Computed values

triclinic C9H18B10 (P-1) by HSE06 => calculated band gap 4.5 eV
monoclinic Rb2KGdI6 (C2) by HSE06 => calculated band gap 4.2 eV
triclinic C12H11NO2S (P-1) by HSE06 => calculated band gap 3.2 eV
hexagonal Ba2Sr3Ge3Si4 (P-62m) by HSE06 => calculated band gap 0.0 eV
tetragonal LiLaNiP2 (P4/nmm) by HSE06 => calculated band gap 0.0 eV
triclinic MnCl3F4 (P-1) by HSE06 => calculated band gap 0.0 eV
LuTa3O9 (Pnma) by HSE06 => calculated band gap 4.3 eV
monoclinic KSrCuBr4 (P2_1/m) by r2SCAN+rVV10 => calculated band gap 2.8 eV
InGa3O6 (P-1) by HSE06 => calculated band gap 3.8 eV; vs lab value: (In0.25Ga0.75)2O3 (alloy): band gap = 4.55 eV (film)
C10H11N3O2 (P-1) by HSE06 => calculated band gap 2.5 eV
tetragonal Ca11Re4O24 (I4_1) by HSE06 => calculated band gap 0.8 eV
Rb2BaNb2O7 (C2/m) by HSE06 => calculated band gap 3.1 eV
rhombohedral Rb2KGa3F12 (R-3m) by r2SCAN => calculated band gap 6.6 eV
monoclinic NaGa(NH2)4 (P2_1/c) by HSE06 => calculated band gap 4.5 eV
CsTcH2F8 (P-1) by r2SCAN => calculated band gap 0.7 eV
orthorhombic MgInGaS4 (Imma) by HSE06 => calculated band gap 1.8 eV
triclinic Zn2MnTaO6 (P1) by HSE06 => calculated band gap 2.7 eV
monoclinic C10H16CuIN4S2 (C2/c) by HSE06 => calculated band gap 4.1 eV
orthorhombic LaZr2 (Cmcm) by r2SCAN => calculated band gap 0.0 eV
monoclinic La5YAs6 (C2/m) by HSE06 => calculated band gap 0.0 eV
orthorhombic V2O5 (Pbam) by r2SCAN => calculated band gap 1.7 eV; vs lab value: V2O5 (Pmmn): band gap = 2.3 eV
tetragonal GdYO2Te (I4mm) by r2SCAN => calculated band gap 1.6 eV
BaCo2AsP (I4mm) by HSE06 => calculated band gap 0.0 eV
triclinic Li4Mn3Fe(BO3)4 (P1) by HSE06 => calculated band gap 3.9 eV